DFT-r2SCAN gives N on O's site with added H near the interface of amorphous Al2O3 on bixbyite In2O3(001) (2.5 Å into the bixbyite In2O3 from interface 1) (remark: one site in one model; the passivant doesn't stay bonded at the defect; not checked against measurements) a binding energy (positive if bound) relative to interstitial H 7.3 Å into the bixbyite In2O3 (Fermi level at the VBM of bixbyite In2O3) of -0.80 eV.